With PET-OMAD-S (machine-learned potential), we obtain for BiCa4As in I4mm, #107 (at 1 gigapascals) a minimum optical phonon frequency ω_min at the Γ point (imaginary modes negative) of 70.55 cm-1.
With rVV10, we obtain for ordered In0.5Ga0.5Se in R3m, #160 (at 6 gigapascals) a minimum optical phonon frequency ω_min at the Γ point (imaginary modes negative) of 49.30 cm-1.
With GGA-PBE, we obtain for ZnO a minimum optical phonon frequency ω_min at the Γ point (imaginary modes negative) of 108.0 cm-1.
Calculations on HfTi3CN3 in R3m, #160 with GFN1-xTB (tight binding) yield a minimum optical phonon frequency ω_min at the Γ point (imaginary modes negative) of 96.34 cm-1.
With MACE-MPA-0 (machine-learned potential), we obtain for PbMnPAs in P3m1 a minimum optical phonon frequency ω_min at the Γ point (imaginary modes negative) of 37.76 cm-1.
Calculations on HfGeN2 in P4/mmm, #123 with GGA-PBEsol yield a minimum optical phonon frequency ω_min at the Γ point (imaginary modes negative) of -133.0 cm-1.
Calculations on HfZrTi2O8 in Pmm2 with GGA-PBEsol yield a minimum optical phonon frequency ω_min at the Γ point (imaginary modes negative) of -151.2 cm-1.
Calculations on GaBN2 in P3m1 with PET-OMat-S (machine-learned potential) yield a minimum optical phonon frequency ω_min at the Γ point (imaginary modes negative) of 259.1 cm-1.
With SevenNet-0 (machine-learned potential), we obtain for PbSi5 in P3m1 (remark: doubtful: it relaxed to a cell whose proportions differ from the given one's by over 8%) a minimum optical phonon frequency ω_min at the Γ point (imaginary modes negative) of 45.79 cm-1.
With SevenNet-0 (machine-learned potential), we obtain for hexagonal close-packed Ti a minimum optical phonon frequency ω_min at the Γ point (imaginary modes negative) of 58.16 cm-1.
With GGA-PBE, we obtain for TaScO4 in I-4m2, #119 a minimum optical phonon frequency ω_min at the Γ point (imaginary modes negative) of 88.38 cm-1.
With GGA-PBEsol, we obtain for Si2N2O in Cmc21, #36 (uniaxial [001] strain of +1%) a minimum optical phonon frequency ω_min at the Γ point (imaginary modes negative) of 168.5 cm-1, a direction-averaged optical dielectric constant of 3.389 and a n∞ (orientational average) of 1.841. In the lab, unstrained Si2N2O (sinoite, Cmc21) shows a refractive index of 1.74 (at 589 nm, least principal value).
Calculations on Al3P2As in I-4m2, #119 with GGA-PBE yield a minimum optical phonon frequency ω_min at the Γ point (imaginary modes negative) of 108.8 cm-1.
Calculations on ordered Ge0.25Si0.75 in P3m1, #156 (at 1 gigapascals) with revPBE yield a minimum optical phonon frequency ω_min at the Γ point (imaginary modes negative) of 86.76 cm-1.
Calculations on c-BP (+3% (001) biaxial strain) with DFT-LDA yield a minimum optical phonon frequency ω_min at the Γ point (imaginary modes negative) of 786.8 cm-1.
With r²SCAN+D3(BJ), we obtain for SbI3 in P63, #173 a minimum optical phonon frequency ω_min at the Γ point (imaginary modes negative) of 36.02 cm-1.